PBEsol predicts that orthorhombic silica (No. 19) ((001)-plane biaxial strain: -1%) has a directional harmonic mean hole mass ⟨1/m$_h$*⟩⁻¹ of 1.849 m_e, a strain energy E$_s$ of 0.744 meV/atom and an average in-plane stress (tensile positive) of -0.369 GPa. GLLB-SC gives Y2SnTe4 (Cm) (at 2 GPa) a directional harmonic mean hole mass ⟨1/m$_h$*⟩⁻¹ of 0.609 m_e. r2SCAN gives anticotunnite lithium oxide a directional harmonic mean hole mass ⟨1/m$_h$*⟩⁻¹ of 1.560 m_e. MS2 gives orthorhombic WSnO$_4$ (shear strain of +3.6% between the [010] and [001] directions) (remark: doubtful) a directional harmonic mean hole mass ⟨1/m$_h$*⟩⁻¹ of 2.224 m_e. PBEsol predicts that monoclinic magnesium cadmium telluride MgCd$_2$Te$_3$ (No. 9) (+1% strain along [010], no Poisson relaxation) has a directional harmonic mean hole mass ⟨1/m$_h$*⟩⁻¹ of 0.247 m_e, a strain energy E$_s$ of 0.507 meV/atom and a uniaxial stress (tension positive) of 0.604 GPa. LDA gives orthorhombic ScHSSe (No. 36) a directional harmonic mean hole mass ⟨1/m$_h$*⟩⁻¹ of 0.461 m_e. rMGGAC predicts that cubic AgBGe$_4$N$_4$ (No. 215) has a directional harmonic mean hole mass ⟨1/m$_h$*⟩⁻¹ of 1.012 m_e. r2SCAN gives tetragonal Ba$_2$InSbO$_6$ (No. 123) (remark: doubtful) a directional harmonic mean hole mass ⟨1/m$_h$*⟩⁻¹ of 0.632 m_e. r2SCAN+D3(BJ) gives GaAl2As3 (P3m1) (+2.4% biaxial strain in the (0001) plane) a directional harmonic mean hole mass ⟨1/m$_h$*⟩⁻¹ of 0.210 m_e. r2SCAN predicts that rhombohedral Ir$_4$As$_4$Te$_3$Se (No. 146) has a directional harmonic mean hole mass ⟨1/m$_h$*⟩⁻¹ of 0.354 m_e. r2SCAN predicts that monoclinic C$_5$Cl$_3$MnO$_5$Sn (No. 14) (+2% (001) biaxial strain, out-of-plane dimension fixed) (remark: doubtful) has a directional harmonic mean hole mass ⟨1/m$_h$*⟩⁻¹ of 8.920 m_e. PBEsol+D3(BJ) gives C28H26Ge2 (P-1) (remark: doubtful) a directional harmonic mean hole mass ⟨1/m$_h$*⟩⁻¹ of 4.104 m_e. PBEsol gives rhombohedral scandium indium sulfide ScIn$_3$S$_6$ (No. 148) a directional harmonic mean hole mass ⟨1/m$_h$*⟩⁻¹ of 0.877 m_e. BLYP+D3(BJ) gives CdZnTe2 (Pna21) (-2.4% uniaxial strain along [001]) a directional harmonic mean hole mass ⟨1/m$_h$*⟩⁻¹ of 0.178 m_e. r2SCAN+D3(BJ) gives monoclinic Ba$_2$BiSb$_3$S$_8$ (No. 8) a directional harmonic mean hole mass ⟨1/m$_h$*⟩⁻¹ of 1.000 m_e. rVV10 predicts that C30H18 (P21/c) (at 2 GPa) (remark: doubtful) has a directional harmonic mean hole mass ⟨1/m$_h$*⟩⁻¹ of 1.042 m_e. mBEEF gives wurtzite cadmium sulfide a directional harmonic mean hole mass ⟨1/m$_h$*⟩⁻¹ of 0.480 m_e. In experiments on it, the hole mass is 0.8 m_e (wurtzite). r2SCAN predicts that Al5As4Sb (I-4) (+0.75% uniaxial strain along [001]) has a directional harmonic mean hole mass ⟨1/m$_h$*⟩⁻¹ of 0.274 m_e, a strain energy E$_s$ of 0.324 meV/atom and a uniaxial stress (tension positive) of 0.582 GPa. BEEF-vdW gives tetragonal AgPbTeF (No. 129) a directional harmonic mean hole mass ⟨1/m$_h$*⟩⁻¹ of 0.336 m_e, a Voigt–Reuss–Hill shear modulus of 16.52 GPa, a Hill-averaged Young's modulus of 44.18 GPa, a C$_{11}$ of 75.24 GPa and a C$_{12}$ of 33.56 GPa. optB88-vdW predicts that monoclinic C$_4$H$_9$N$_5$ (No. 15) (-1.5% (001) biaxial strain, out-of-plane dimension fixed) has a directional harmonic mean hole mass ⟨1/m$_h$*⟩⁻¹ of 3.485 m_e, a strain energy E$_s$ of 0.668 meV/atom and an average in-plane stress (tensile positive) of -0.927 GPa. PBEsol predicts that hexagonal cesium dichlorobromide (No. 194) (remark: doubtful) has a directional harmonic mean hole mass ⟨1/m$_h$*⟩⁻¹ of 2.118 m_e. r2SCAN+rVV10 predicts that Ge3SiC4 (P-6m2) (+1% uniaxial strain along [11-20]) has a directional harmonic mean hole mass ⟨1/m$_h$*⟩⁻¹ of 0.651 m_e, a strain energy E$_s$ of 1.997 meV/atom and a uniaxial stress (tension positive) of 4.304 GPa. r2SCAN predicts that a nanosheet of BiSb$_3$SeTe$_5$ (uniaxially strained in-plane by +4%, normal to a shortest lattice vector, remaining dimensions unchanged) has a directional harmonic mean hole mass ⟨1/m$_h$*⟩⁻¹ of 0.408 m_e, a strain energy E$_s$ of 7.692 meV/atom and a uniaxial stress (tension positive) of 1.690 N/m. PBEsol predicts that trigonal Cs$_2$La$_2$TeSe$_3$ (No. 156) ((11$\bar{2}$0)-plane biaxial strain: +1%) has a directional harmonic mean hole mass ⟨1/m$_h$*⟩⁻¹ of 0.709 m_e, a strain energy E$_s$ of 1.277 meV/atom and an average in-plane stress (tensile positive) of 0.583 GPa.